gaseous RuH(OSi(NH2)3)(cymene) (cymene: p-cymene) was studied in ωB97X-D3(BJ), where its magnitude of the dipole moment equals 2.92 D.

Within ωB97X-D3(BJ), gaseous Ta(PH2)I4 is found to have a magnitude of the dipole moment of 0.74 D.

Within ωB97M-V without VV10//ωB97X-D3(BJ), gaseous Co(NH2)(iPr-amd) (name: amido(N,N'-diisopropylacetamidinato)cobalt) is found to have a permanent electric dipole moment of 2.66 D.

Within ωB97X-D3(BJ), gaseous Si(NH2)3(OC(CH3)(CHC(O)(CH3))) is found to have a magnitude of the dipole moment of 2.13 D.

gaseous W(CO)5(NMe3) (name: pentacarbonyl(trimethylamine)tungsten) was studied in ωB97M-V without VV10//ωB97X-D3(BJ), where its permanent electric dipole moment equals 6.58 D.

gaseous IrH(hfac)(OH)(CO) (hfac: hexafluoroacetylacetonate) was studied in ωB97X-D3(BJ), where its magnitude of the dipole moment equals 1.56 D.

gaseous Ti(CH3N(CH3)NH)(CH3)Cl2 was studied in ωB97X-D3(BJ), where its magnitude of the dipole moment equals 5.27 D.

Within ωB97X-D3(BJ), gaseous Ga(CH3)(NH2)2 is found to have a magnitude of the dipole moment of 0.11 D.